Calculated properties

We ran mBEEF on MgLaCuP2 (P3m1, trigonal) (remark: doubtful: it includes the strain energy of another functional's geometry) and found that its formation energy is -1.02 eV atom⁻¹.
We ran DFT-HSE06 on Hf3MnN (Cmcm, orthorhombic) and found that its formation energy is -0.44 eV atom⁻¹.
We ran optB88-vdW on BaSrZn2O4 (Amm2, orthorhombic) and found that its formation energy is -2.35 eV atom⁻¹.
We ran r2SCAN+rVV10 on Ni5GaSe2 (I4/mmm) and found that its formation energy is -0.36 eV atom⁻¹.
When Pb3Sn2SeTe4 (Imm2, orthorhombic) is calculated with TM (remark: doubtful: it includes the strain energy of another functional's geometry), the formation energy is -0.37 eV atom⁻¹.
We ran DFT-PBEsol on Sc10HfZrAg8 (I4/mmm) and found that its formation energy is -0.23 eV atom⁻¹.
We ran r2SCAN+D3(BJ) on Ti2GaC (R3m, rhombohedral) and found that its formation energy is -0.86 eV atom⁻¹.
We ran DFT (LDA) on MgCdSSe (P4/mmm) (remark: doubtful: it includes the strain energy of another functional's geometry) and found that its formation energy is -0.94 eV atom⁻¹.
We ran PET-MAD-S 1.6 (machine-learned potential) on SnPo (F-43m, cubic) and found that its formation energy is 0.12 eV atom⁻¹.
We ran PET-OMat-S (machine-learned potential) on Y6Ag4AlGa (I4/mmm) and found that its formation energy is -0.41 eV atom⁻¹.
We ran r2SCAN+SOC on SrMg2AuGa (I4mm, tetragonal) and found that its formation energy is -0.52 eV atom⁻¹.
We ran PET-OMat-S (machine-learned potential) on Ca2Ag4Sn3Ge (Amm2, orthorhombic) and found that its formation energy is -0.29 eV atom⁻¹.
When Co10CuNi (Cm, monoclinic) is calculated with DFT-PBEsol (remark: doubtful: it relaxed to a cell whose proportions differ from the given one's by over 8%), the formation energy is 0.03 eV atom⁻¹.
When Ta5W4Ru (P4/mmm, tetragonal) is calculated with SevenNet-0 (machine-learned potential), the formation energy is -0.23 eV atom⁻¹.
When In3Se2S2 (C2/m) is calculated with DFT-HSE06 (remark: doubtful: it includes the strain energy of another functional's geometry), the formation energy is -0.58 eV atom⁻¹.
We ran DFT-HSE06 on ScCuSnS3 (Cmc2_1, orthorhombic) and found that its formation energy is -1.12 eV atom⁻¹.
When ZrSn2TeSSe4 (Cm, monoclinic) is calculated with r2SCAN+D3(BJ), the formation energy is -0.72 eV atom⁻¹.
We ran DFT-HSE06 on Pb4CdSe2Te3 (Cm) and found that its formation energy is -0.49 eV atom⁻¹.
We ran r2SCAN+rVV10 on Mo4Te5S3 (Cm, monoclinic) and found that its formation energy is -0.56 eV atom⁻¹.
We ran PET-MAD-S 1.6 (machine-learned potential) on Cd6SSe4Te (C2) and found that its formation energy is -0.73 eV atom⁻¹.
We ran r2SCAN+SOC on ZrCu2Ga (Fm-3m, cubic) and found that its formation energy is -0.33 eV atom⁻¹.
We ran DFT (LDA) on Fe12CoNiPt2 (I4/mmm, tetragonal) (remark: doubtful: it includes the strain energy of another functional's geometry) and found that its formation energy is 0.07 eV atom⁻¹.
We ran DFT-PBEsol on Ba2Rh2Zn (R-3m, rhombohedral) and found that its formation energy is -0.26 eV atom⁻¹.
We ran DFT-PBEsol on RuCo4Cu9 (P-6m2) and found that its formation energy is 0.16 eV atom⁻¹.